When Te substituting for Cu in stannite Cu2CdSnS4 [I-42m] (1 in 8) is calculated with LDA (remark: doubtful), the net spin magnetic moment per cell is 0.405 Bohr magnetons and the maximum spin magnetic moment on a single atom is 0.070 Bohr magnetons. We ran r2SCAN on hexagonal AlAu2Ca [No. 194] and found that its cell parameter a is 4.454 Å and its cell length c is 9.730 Å. When trigonal K2Nb3O9Rb [No. 156] is calculated with r2SCAN (remark: doubtful), the directionally averaged hole effective mass (harmonic mean) is 1.706 mₑ. When neutral antisite yttrium on the tellurium sublattice in tetragonal SnTe4Y5 [No. 87] (30 atoms/cell) is calculated with PBEsol, the electronic DOS in a window of about ±0.4 eV centered on the Fermi energy is 0.526 states/eV per atom. When Cd substituting for Au in K4AuCuAs2 [C2/m] (1 in 4) is calculated with r²SCAN+D3(BJ), the calculated maximum bandgap in the neighbourhood of the Fermi energy is 1.149 eV and the calculated occupied-unoccupied gap is 0.000 eV. We ran r2SCAN on a neutral Te vacancy (site 2 of 2) in Cd2SeTe [Cm] (32-atom cell) and found that its mean outward displacement of first-shell atoms from the defect site is -0.146 Å and its largest displacement of a host atom is 0.866 Å. We ran HSE06 on tetragonal P2ScZr [No. 123] and found that its electronic DOS in a window of about ±0.4 eV centered on the Fermi energy is 0.262 states/eV per atom. We ran HSE06 on a (001)-oriented surface of triclinic As2CuMn2O8 [No. 2] (12.3 Å slab) and found that its calculated electronic band gap is 2.51 eV. When rhombohedral Cs4CuRbSb2 [No. 166] is calculated with r²SCAN+rVV10, the ΔEf is -0.49 eV per atom. We ran PBEsol on cubic BiCsI6InRb [No. 216] (remark: doubtful: the gap is so narrow that the bands may be crossed or inverted) and found that its calculated electronic band gap is 0.06 eV. We ran HSE06 on a (0001)-oriented surface of rhombohedral Co3Hf2Sc2 [No. 166] (14.0 Å slab) and found that its electronic DOS in a window of about ±0.2 eV centered on the Fermi energy is 0.291 states/eV per atom. When monoclinic ordered Hf1.5Zr0.5O [No. 12] is calculated with PBEsol, the volume is 15.1 Å³ per atom. When orthorhombic Au2Se4SiZn [No. 31] is calculated with PBEsol (remark: doubtful), the directionally averaged hole effective mass (harmonic mean) is 0.600 mₑ. We ran r2SCAN on a film, in (101) orientation, of GaPt3 (ca. 9 Å thick, outermost platinum exchanged for nickel) (remark: doubtful) and found that its electron work function is 4.80 eV. When a neutral iridium vacancy defect in orthorhombic Ga2Hf5Ir [No. 69] (32-atom supercell, referenced to the pure elements) is calculated with r²SCAN+SOC (remark: doubtful: it includes the strain energy of another functional's geometry), the formation enthalpy is 4.32 eV. We ran PBEsol on rhombohedral AsK4PZn [No. 160] and found that its conduction-band effective mass is 0.25 mₑ. When a copper substitutional on aluminum (6-fold site) in sillimanite (Al2O5Si) [No. 62] (1 in every 8 substituted) is calculated with r2SCAN, the net spin magnetic moment per cell is 2 Bohr magnetons and the maximum spin magnetic moment on a single atom is 1.104 Bohr magnetons. When a neutral iron vacancy defect (site 1 of 4) in cubic Fe15Pd [No. 221] (supercell size: 32 atoms, chemical potential limit: Fe-rich) is calculated with N12 (remark: doubtful: it includes the strain energy of another functional's geometry), the formation enthalpy is 2.41 eV. We ran r²SCANh on S substituting for N (next to 1 Al, 1 Ge and 2 Mg) in MgAl2GeN4 [Pm] (1 in 16) and found that its calculated maximum bandgap in the neighbourhood of the Fermi energy is 1.436 eV, its calculated occupied-unoccupied gap is 0.908 eV, its net spin magnetic moment per cell is 1 Bohr magnetons and its maximum spin magnetic moment on a single atom is 0.146 Bohr magnetons. When a silver substitutional on calcium (site 2 of 2) in two-layer pseudowollastonite (CaO3Si) (1 in every 6 substituted) is calculated with HSE06, the cell parameter a is 11.89 Å, the b-axis length is 6.797 Å, the cell length c is 10.65 Å, the average distance from the impurity site to the 8 nearest atoms is 2.544 Å and the volume change per atom is -0.363 %. We ran HSE06 on Li substituting for Fe in FeIn2Se4 [I-42m] (1 in 5) and found that its net spin magnetic moment per cell is 16.42 Bohr magnetons and its maximum spin magnetic moment on a single atom is 3.622 Bohr magnetons. We ran rMGGAC on a freestanding sheet of rhombohedral In2S2Se [No. 166] (layer number N = 1) (remark: doubtful: the run may have ended in a false, metastable or unconverged electronic or spin state) and found that its calculated Eg (direct) is 1.482 eV. When the (10-10) surface of SnAs [P63/mmc] (3.4 Å film) is calculated with PET-OMAD-S (machine-learned potential), the E_surf is 0.55 J/m2. When a (11-20)-oriented surface of rhombohedral AlAs2Ga4P3 [No. 160] (7.8 Å slab) is calculated with r²SCAN+SOC (remark: doubtful: it includes the strain energy of another functional's geometry), the E_surf is 0.83 J/m2.